First-principles data

Calculations on V3Mo(PO4)6 in P1 with r2SCAN+U yield a calculated direct band gap deformation potential ∂E_g,dir/∂ln V of -0.88 eV, a logarithmic volume derivative of the magnetic moment of 0.49 and an inverse volume compressibility of 61.6 GPa.
With r2SCAN+rVV10 shifted to the HSE06 gap, we obtain for BaLaSb2S6 in P21/c an index of refraction along b at a wavelength of 589 nm of 2.91, a n (λ = 589 nm, E at 35° to c) of 3.07 and a refractive index at 589 nm in a direction 38° from the a axis of 3.24.
With r²SCAN, we obtain for K2LiNpS4 in P2/m an electron band mass of 9.80 m_e.
With r²SCAN, we obtain for Sc2ZrIn3 in P4/mmm a Zr quadrupolar coupling constant C_Q (absolute value) of 21.5 MHz and a highest-frequency Zr NQR line of 6.46 MHz.
Calculations on ZrTi3In3 in P63/m with r²SCAN yield a formation energy per atom of -0.2 eV atom⁻¹.
With r²SCAN, we obtain for LaPtCu4 in P-6m2 a C_abs/V of a small sphere in water (400–700 nm) of 21 μm²/μm³ and a C_abs/V of a small sphere in water (700–1350 nm) of 5.1 μm²/μm³.
With r2SCAN+rVV10, we obtain for LaSbTe in Pnma an electron occupation of the 5d subshell per lanthanum atom of 2.0, an electron occupation of the 4f subshell per lanthanum atom of 0.2, an occupied La 4f band centre relative to the VBM of -1.77 eV, an electron occupation of the 5s subshell per antimony atom of 1.6, an occupied Sb 5s band centre relative to the VBM of -9.09 eV and an electron occupation of the 5p subshell per antimony atom of 3.3.
With HSE, we obtain for Fr2NaBiI6 in Fm-3m a calculated minimum direct energy gap of 3.28 eV, a calculated band gap in the presence of spin-orbit coupling of 2.32 eV and a calculated E_g^dir (with SOC) of 2.32 eV.